First-principles data

crystal & functional & Te-N bond length to the leaving ligand in the reactant [Å] & total bond order to the leaving ligand (Wiberg-Mayer analysis) & relaxed stretching force constant of the bond being broken [N/m] & Q$_{Bader}$(L), L = leaving ligand, reactant geometry [e] & non-ZPE-corrected dissociation energy to fragments in their unrelaxed geometries [kJ mol⁻¹] \\
\hline
the gas-phase reaction Te(NCO)2 → Te(NCO) + NCO & PBE0-D3(BJ) & 2.009 & 0.80 & 224 & -0.55 & 275 \\